LDA predicts that MgCdSc3Ag (I4/mmm) has a D(E) averaged from about 0.4 eV below to about 0.4 eV above EF of 1.086 states/eV per atom. PBEsol gives BiIn (P2₁/m, No. 11) a D(E) averaged from about 0.4 eV below to about 0.4 eV above EF of 0.501 states/eV per atom. HSE06 gives Al₅NiCoTi₄ (Pm, No. 6) (-2% equibiaxial strain in (010)) a D(E) averaged from about 0.4 eV below to about 0.4 eV above EF of 0.382 states/eV per atom and a mean biaxial stress (tension positive) of -4.814 GPa. SCAN+rVV10 predicts that Sn₄Mo₃ReW₄ (Amm2, No. 38) (+1.5% equibiaxial strain in (100)) has a D(E) averaged from about 0.4 eV below to about 0.4 eV above EF of 0.410 states/eV per atom. HSEsol gives GaAl₂Fe₉ (C2/c, No. 15) (remark: doubtful: the cells may be in different spin or electronic states, so their differences needn't come from the stated change) a D(E) averaged from about 0.4 eV below to about 0.4 eV above EF of 0.380 states/eV per atom, a near-EF spin polarization of -39.91 % and a maximum atom-resolved spin moment of 2.934 μB. HSE06 gives Fe₃NbTaCa (I4/mmm, No. 139) (in the CaTaNbRu₃ lattice) a D(E) averaged from about 0.4 eV below to about 0.4 eV above EF of 0.550 states/eV per atom, a near-EF spin polarization of -7.11 % and a maximum atom-resolved spin moment of 2.962 μB. rev-vdW-DF2 predicts that Pt₂Ta₂HfS₁₀ (C2/m, No. 12) (under biaxial strain of +4.5% in the (001) plane, other dimensions fixed) has a D(E) averaged from about 0.4 eV below to about 0.4 eV above EF of 0.335 states/eV per atom, an E(ε) − E(0) of 25.86 meV atom⁻¹ and a mean biaxial stress (tension positive) of 4.296 GPa. HSE06+D3(BJ) gives C₁₄H₈AuP₆O₂ (P1̄, No. 2) (P = 3 GPa) a D(E) averaged from about 0.4 eV below to about 0.4 eV above EF of 0.065 states/eV per atom. r2SCAN gives VNb₂N₃ (Cm, No. 8) (uniaxial [100] strain of +2.4%, laterally clamped) a D(E) averaged from about 0.4 eV below to about 0.4 eV above EF of 0.262 states/eV per atom, an E(ε) − E(0) of 10.66 meV atom⁻¹ and a σ_uniaxial (tensile > 0) of 14.32 GPa. Measurements on GaMnGe (Cu2Sb type, P4/nmm) find an ordered moment of 1.66 μB (for Mn, M(I) site). PBEsol gives GaMnGe (P4/nmm, No. 129) (alternating spin-up and spin-down (001) planes) a D(E) averaged from about 0.4 eV below to about 0.4 eV above EF of 0.605 states/eV per atom, a maximum atom-resolved spin moment of 1.701 μB and an energy relative to the FM-initialized state of 7.49 meV per Mn atom. SOGGA predicts that Lu₆Se₅ (C2/m, No. 12) (-0.8% equibiaxial strain in (001)) has a D(E) averaged from about 0.4 eV below to about 0.4 eV above EF of 0.545 states/eV per atom. N12 predicts that Ni₇LuO₁₂ (Im3̄, No. 204) has a D(E) averaged from about 0.4 eV below to about 0.4 eV above EF of 0.664 states/eV per atom, a near-EF spin polarization of -11.83 % and a maximum atom-resolved spin moment of 0.216 μB. r2SCAN predicts that Al₅Rh₂Ni₂Si₃ (Fmm2, No. 42) has a D(E) averaged from about 0.4 eV below to about 0.4 eV above EF of 0.373 states/eV per atom. PBEsol predicts that Sn (Cmcm, No. 63) (-1.5% equibiaxial strain in (001)) has a D(E) averaged from about 0.4 eV below to about 0.4 eV above EF of 0.095 states/eV per atom, an E(ε) − E(0) of 4.252 meV atom⁻¹ and a mean biaxial stress (tension positive) of -1.229 GPa. HSE06 predicts that Au₈Fe₃ (C2/m, No. 12) (ferromagnetic order) has a D(E) averaged from about 0.4 eV below to about 0.4 eV above EF of 0.263 states/eV per atom, a near-EF spin polarization of -15.93 % and a maximum atom-resolved spin moment of 3.619 μB. SCAN+rVV10 predicts that Sc₃Sb₂Te (C2/m, No. 12) (Immm-ordered) has a D(E) averaged from about 0.4 eV below to about 0.4 eV above EF of 0.433 states/eV per atom. BEEF-vdW gives Fe₃Ta₂La (P4/mmm, No. 123) (alternating spin-up and spin-down (100) planes) a D(E) averaged from about 0.4 eV below to about 0.4 eV above EF of 0.854 states/eV per atom and a maximum atom-resolved spin moment of 0.168 μB. r2SCAN gives Mn16SnGe (C2/m) (+2.4% uniaxial strain along [010]) (remark: doubtful: the average over energy may be far from the value at the Fermi level itself, and can even change the other way) a D(E) averaged from about 0.4 eV below to about 0.4 eV above EF of 1.070 states/eV per atom. PBEsol predicts that Ni₄TiHf₂Ge₄ (Immm, No. 71) has a D(E) averaged from about 0.4 eV below to about 0.4 eV above EF of 0.450 states/eV per atom. optPBE-vdW predicts that Sn₄Nb (I4̄2m, No. 121) has a D(E) averaged from about 0.4 eV below to about 0.4 eV above EF of 0.513 states/eV per atom. r2SCAN predicts that GaIn₅N₅As (Cm, No. 8) (+2% equibiaxial strain in (001)) has a D(E) averaged from about 0.4 eV below to about 0.4 eV above EF of 0.059 states/eV per atom, an E(ε) − E(0) of 7.211 meV atom⁻¹ and a mean biaxial stress (tension positive) of 3.508 GPa. r2SCAN predicts that ordered Hf₀.₆₂₅Zr₀.₃₇₅N (P2/m, No. 10) (-2.25% equibiaxial strain in (001)) has a D(E) averaged from about 0.4 eV below to about 0.4 eV above EF of 0.271 states/eV per atom, an E(ε) − E(0) of 19.29 meV atom⁻¹ and a mean biaxial stress (tension positive) of -11.81 GPa. LDA gives B₂NSb (P3m1, No. 156) a D(E) averaged from about 0.4 eV below to about 0.4 eV above EF of 0.225 states/eV per atom. LDA predicts that Ag2InSbSe4 (Cmme) has a D(E) averaged from about 0.4 eV below to about 0.4 eV above EF of 0.256 states/eV per atom.